Simulation summary

Compound; Case; Theory; Remark; Result
bare, distorted (100) surface of cubic TaN; "surface Ta atom (bonded to 5 N, and to F of the adsorbate; 0.7 Å below the adsorbate-free surface's top heavy atom) beside intact adsorbed hexafluorobutadiene, surface concentration Γ = 0.65 nm⁻²"; r2SCAN ΔSCF on r2SCAN+rVV10 geometries; "its lab check passed, but had no case like this; the thin slab distorts; the surface is metastable, as it has a lower form; the slab is probably too thin, so it may be 0.4 eV off; its calibration, in a metal, may not carry over; at best metastable, as a reacted form is lower"; binding energy of the Ta 4f7/2 photoemission line (zero at the Fermi level, calibrated using one measured line) 24.07 eV
pristine tantalum (110) substrate; "surface Ta atom (bonded to 10 Ta, and to 2 Si of the adsorbate; 0.1 Å below the adsorbate-free surface's top heavy atom) beside reacted Si2Cl6 (split into ClSi (on Ta), 5 × Cl (on Ta) and Si (on Ta)), surface concentration Γ = 0.81 nm⁻²"; r2SCAN ΔSCF on r2SCAN+rVV10 geometries; "its lab check passed, but had no case like this; other products may be lower"; "binding energy of the Ta 4f7/2 photoemission line (zero at the Fermi level, calibrated using one measured line) 21.45 eV; XPS chemical shift of Ta 4f7/2 from the substrate component -0.12 eV; Ta 4f7/2 BE shift from the substrate line (initial-state part only) -0.21 eV; final-state (screening) contribution to the Ta 4f7/2 binding energy shift from the substrate line 0.09 eV"